Simulation summary

LC-ωPBE-D3(BJ)/SMD//B3LYP-D4 run on Ge–Ge oxidation by HOCl(aq) in the GeH2(GeH3)-GeH3 cluster model of Ge, 3 further explicit waters, etchant at 1 mol/L, one-step oxidation (remark: this method missed its lab check; B3LYP-D4 and ωB97M-V disagree, so the saddle may be misplaced; only the oxidant's O transfer was searched, and its Cl transfer may be much faster; ωB97M-V's barriers for Ge and SiGe are far above those from measured etch rates) finished: lg(k/s⁻¹) per bond from Eyring theory at 25 °C and c(etchant) = 1 mol/L = -17.2
LC-ωPBE-D3(BJ)/SMD//B3LYP-D4 run on the aqueous cleavage of the Si-Si bond of SiF3-SiH2SiH3 (a cluster model of silicon) by water, 3 further explicit waters, in pure water, associative path (remark: this method missed its lab check; the change with temperature is unreliable) finished: log10 of the Eyring rate constant per bond (s⁻¹) in pure water at 80 °C = -3.3, log10 of the Eyring rate constant per bond (s⁻¹) in pure water at 160 °C = -1.8
PBE0-D3(BJ)/SMD//B3LYP-D4 run on the aqueous cleavage of the Si-Ge bond of SiH3-GeH3 (a cluster model of SiGe) by acid hydrolysis with H3O⁺, 3 further explicit waters, etchant at 1 mol/L, direct path with no adduct (remark: this method missed its lab check; the change with temperature is unreliable; probably too high, as the hydronium must stay beside the bond; ωB97M-V's barriers for Ge and SiGe are far above those from measured etch rates) finished: lg(k/s⁻¹) per bond from Eyring theory at 80 °C and c(etchant) = 1 mol/L = -11.6, lg(k/s⁻¹) per bond from Eyring theory at 160 °C and c(etchant) = 1 mol/L = -8.8
r²SCAN-D4/SMD//B3LYP-D4 run on aqueous MoO2(OH)-OMoO2OH + NH3 reaction (Mo–O cleavage, MoO3 cluster model), 3 further explicit waters, etchant at 1 mol/L, a path on which the metal first binds the new group (remark: this method missed its lab check; the change with temperature is unreliable; B3LYP-D4 and ωB97M-V disagree, so the saddle may be misplaced; the metal has fewer neighbors than in many solids, so may react far more easily than its film; the metal may hold too few waters; ωB97M-V's barriers on metals are below measured ones; forms with a further bridge, which can be much lower, were left out) finished: lg(k/s⁻¹) per bond from Eyring theory at 80 °C and c(etchant) = 1 mol/L = 1.2
DLPNO-CCSD(T)/CBS//B3LYP-D4 plus ωB97M-V/SMD solvation run on aqueous-phase Si-C oxidation of Si(OH)F2-CH2SiH3 (cluster model of either SiC or SiCO) by HO2⁻, 3 further explicit waters, etchant at 1 mol/L, multistep oxidation (remark: this method missed its lab check; the change with temperature is unreliable; B3LYP-D4 and ωB97M-V disagree, so the saddle may be misplaced) finished: lg(k/s⁻¹) per bond from Eyring theory at 80 °C and c(etchant) = 1 mol/L = -1.1
LC-ωPBE-D3(BJ)/SMD//B3LYP-D4 run on the aqueous oxidation of the Si-Ge bond of Si(OH)3-Ge(GeH3)3 (a cluster model of SiGe) by H2O2, 3 further explicit waters, etchant at 1 mol/L, multistep oxidation (remark: this method missed its lab check; the change with temperature is unreliable; ωB97M-V's barriers for Ge and SiGe are far above those from measured etch rates) finished: lg(k/s⁻¹) per bond from Eyring theory at 80 °C and c(etchant) = 1 mol/L = -4.4
r²SCAN-D4/SMD//B3LYP-D4 run on NH2OH-induced Sn-O bond rupture in the Sn(OH)3-OSn(OH)3 cluster model of SnO2 in aqueous media with the reagent's O as the donor atom, 3 further explicit waters, etchant at 1 mol/L, a path on which the metal first binds the new group (remark: this method missed its lab check; the change with temperature is unreliable; the metal has fewer neighbors than in many solids, so may react far more easily than its film; the metal may hold too few waters; ωB97M-V's barriers on metals are below measured ones; forms with a further bridge, which can be much lower, were left out) finished: lg(k/s⁻¹) per bond from Eyring theory at 80 °C and c(etchant) = 1 mol/L = 6.9
ωB97M-V/C-PCM//B3LYP-D4 run on aqueous cleavage of the Si-O bond of Si(OH)2-O in the ring Si(OH)2O(SiH2O)4 (a cluster model of SiO2) by HF with HCl, 3 further explicit waters, etchant at 1 mol/L, its parts already together, associative path (remark: this method missed its lab check; the change with temperature is unreliable) finished: log10 of the Eyring rate constant per bond (s⁻¹) at 80 °C and 1 M preassociated etchant = 1.4
r²SCAN-D4/SMD//B3LYP-D4 run on silicon nitride Si-N scission by HF2⁻ with NH4⁺ (aqueous, cluster model Si(NH2)3-N(SiH3)2), 3 further explicit waters, etchant at 1 mol/L, its parts already together, associative path (remark: this method missed its lab check; the change with temperature is unreliable; probably overstates the barrier, as another protonated group would leave first; a lower path may exist; ωB97M-V's Si-N barriers are far below those from measured etch rates) finished: log10 of the Eyring rate constant per bond (s⁻¹) at 80 °C and 1 M preassociated etchant = -1.3
PBE0-D3(BJ)/SMD//B3LYP-D4 run on aqueous-phase oxidation of the Ge-Ge bond of GeH2(GeH3)-GeH3 (Ge cluster model) by H2O2 + F⁻, 3 further explicit waters, etchant at 1 mol/L, its parts already together, one-step oxidation (remark: this method missed its lab check; the change with temperature is unreliable; another saddle is lower in this method; ωB97M-V's barriers for Ge and SiGe are far above those from measured etch rates) finished: log10 of the Eyring rate constant per bond (s⁻¹) at 80 °C and 1 M preassociated etchant = -11.6
LC-ωPBE-D3(BJ)/SMD//B3LYP-D4 run on Si(OH)3-NHSiH3 + HF reaction in water (Si–N bond breaking, silicon nitride cluster model), 4 further explicit waters, etchant at 1 mol/L, associative path (remark: this method missed its lab check; the change with temperature is unreliable; ωB97M-V's Si-N barriers are far below those from measured etch rates) finished: lg(k/s⁻¹) per bond from Eyring theory at 80 °C and c(etchant) = 1 mol/L = 2.9
LC-ωPBE-D3(BJ)/SMD//B3LYP-D4 run on the aqueous cleavage of the Si-F bond of Si(SiH3)3-F (a cluster model of silicon after a halogen's etch) by water, 6 further explicit waters, in pure water, associative path (remark: this method missed its lab check; rough, as its top isn't a saddle) finished: log10 of the Eyring rate constant per bond (s⁻¹) in pure water at 25 °C = 2.6
r²SCAN-D4/SMD//B3LYP-D4 run on cleavage of the Sc-O bond in Sc(OH)2(H2O)-OSi(OH)3 (a model cluster for Sc silicate) by aqueous HF, 3 further explicit waters, etchant at 1 mol/L, a path on which the metal first binds the new group (remark: this method missed its lab check; the change with temperature is unreliable; the metal has fewer neighbors than in many solids, so may react far more easily than its film; the metal may hold too few waters; ωB97M-V's barriers on metals are below measured ones; forms with a further bridge, which can be much lower, were left out) finished: lg(k/s⁻¹) per bond from Eyring theory at 80 °C and c(etchant) = 1 mol/L = 5.7
r²SCAN-D4/SMD//B3LYP-D4 run on reaction in which HF, acting with HCl, splits the Si–O bond of Si(CH3)2(OH)–OSiH3 (a cluster model of a low-dielectric-constant organosilicate) in water, 3 further explicit waters, etchant at 1 mol/L, its parts already together, associative path (remark: this method missed its lab check; the change with temperature is unreliable) finished: log10 of the Eyring rate constant per bond (s⁻¹) at 80 °C and 1 M preassociated etchant = 1.7
LC-ωPBE-D3(BJ)/SMD//B3LYP-D4 run on aqueous cleavage of the Si-O bond of Si(OH)F2-OH by F⁻ with NH4⁺, 3 further explicit waters, etchant at 1 mol/L, its parts already together, associative path (remark: this method missed its lab check; the change with temperature is unreliable) finished: log10 of the Eyring rate constant per bond (s⁻¹) at 80 °C and 1 M preassociated etchant = 4.6
r²SCAN-D4/SMD//B3LYP-D4 run on aqueous Ge-O scission with F⁻ as the etching species (Ge(OH)-OGeOH cluster for GeO), 3 further explicit waters, etchant at 1 mol/L, associative path (remark: this method missed its lab check; the change with temperature is unreliable; counts from a minimum that may not be reached) finished: lg(k/s⁻¹) per bond from Eyring theory at 80 °C and c(etchant) = 1 mol/L = 3.1
ωB97M-V/C-PCM//B3LYP-D4 run on the aqueous cleavage of the Si-H bond of Si(GeH3)3-H (a cluster model of SiGe) by water (helped by H3PO4), 3 further explicit waters, etchant at 1 mol/L, direct path with no adduct (remark: this method missed its lab check; the change with temperature is unreliable) finished: lg(k/s⁻¹) per bond from Eyring theory at 80 °C and c(etchant) = 1 mol/L = -12.4, lg(k/s⁻¹) per bond from Eyring theory at 160 °C and c(etchant) = 1 mol/L = -9.7
LC-ωPBE-D3(BJ)/SMD//B3LYP-D4 run on rupture of the Si–Si bond in SiH(OH)2-SiH3 (a cluster representing silicon) by hydrolysis in aqueous medium with NH3 as promoter, 3 further explicit waters, etchant at 1 mol/L, associative path (remark: this method missed its lab check; the change with temperature is unreliable) finished: lg(k/s⁻¹) per bond from Eyring theory at 80 °C and c(etchant) = 1 mol/L = 1.8
PBE0-D3(BJ)/SMD//B3LYP-D4 run on Si-Ge bond breaking by OH⁻(aq) in SiGe modeled as a SiH(GeH3)(SiH3)-GeH3 cluster, 3 further explicit waters, etchant at 1 mol/L, associative path (remark: this method missed its lab check; the change with temperature is unreliable; ωB97M-V's barriers for Ge and SiGe are far above those from measured etch rates) finished: lg(k/s⁻¹) per bond from Eyring theory at 80 °C and c(etchant) = 1 mol/L = 2.9
ωB97M-V/C-PCM//B3LYP-D4 run on the aqueous cleavage of the B-O bond of B(OH)2-OSi(OH)3 (a cluster model of borosilicate glass) by HF2⁻, 1 further explicit water, etchant at 1 mol/L, associative path (remark: this method missed its lab check; the change with temperature is unreliable; with so few waters the barrier may be far off) finished: lg(k/s⁻¹) per bond from Eyring theory at 80 °C and c(etchant) = 1 mol/L = 4.9
r²SCAN-D4/SMD//B3LYP-D4 run on the aqueous cleavage of the Si-C bond of Si(OH)3-CH3 (a cluster model of a low-k organosilicate) by HF, 2 further explicit waters, etchant at 1 mol/L, associative path (remark: this method missed its lab check; the change with temperature is unreliable) finished: lg(k/s⁻¹) per bond from Eyring theory at 80 °C and c(etchant) = 1 mol/L = -10.9
LC-ωPBE-D3(BJ)/SMD//B3LYP-D4 run on Si-O bond breaking by OH⁻(aq) in SiO2 modeled as a SiF3-OSi(OH)3 cluster, 1 further explicit water, etchant at 1 mol/L, associative path (remark: this method missed its lab check; the change with temperature is unreliable; with so few waters the barrier may be far off) finished: lg(k/s⁻¹) per bond from Eyring theory at 80 °C and c(etchant) = 1 mol/L = -0.2
ωB97M-V/C-PCM//B3LYP-D4 run on aqueous cleavage of the Si-P bond of SiH2(OH)-PH2 (a cluster model of phosphorus-doped silicon) by water (helped by NH3), 3 further explicit waters, etchant at 1 mol/L, associative path (remark: this method missed its lab check; the change with temperature is unreliable) finished: lg(k/s⁻¹) per bond from Eyring theory at 80 °C and c(etchant) = 1 mol/L = 3.7
PBE0-D3(BJ)/SMD//B3LYP-D4 run on Si-N bond breaking by H2PO4⁻(aq) in SiCN modeled as a Si(CH3)3-NHSiH3 cluster, 3 further explicit waters, etchant at 1 mol/L, direct path with no adduct (remark: this method missed its lab check; the change with temperature is unreliable; ωB97M-V's Si-N barriers are far below those from measured etch rates) finished: lg(k/s⁻¹) per bond from Eyring theory at 80 °C and c(etchant) = 1 mol/L = -1.7, lg(k/s⁻¹) per bond from Eyring theory at 160 °C and c(etchant) = 1 mol/L = -0.8